DFT results

| formula | system | method | remark | isotropic hyperfine parameter a for In-115 [MHz] | weakest principal hyperfine coupling to the indium-115 nucleus [MHz] | principal value of A(¹¹⁵In) with the second-largest magnitude [MHz] | principal ¹¹⁵In hyperfine coupling constant of greatest magnitude [MHz] |
|---|---|---|---|---|---|---|---|
| amorphous InGaZnO4 with a low mass density of 4.75 g cm⁻³ | In atom (neighbours O at 2.09, 2.16, 2.18, 2.35 and 2.39 Å; nearest metal In at 3.15 Å; 2.32 Å from the defect) at an O vacancy (charge +1; the missing O was bonded to 3 In and 1 Ga; nearest metals In at 2.3 Å, Ga at 2.3 Å, In at 2.4 Å, In at 2.5 Å and In at 3.6 Å) | r²SCAN | not checked against measurements; a learned potential made the glass; this method's Ga and In couplings were 30 to 70% too small in two measured radicals; the isotropic part lacks core polarization; this form is never the stable one in HSE06 | 1007 | 961 | 963 | 1099 |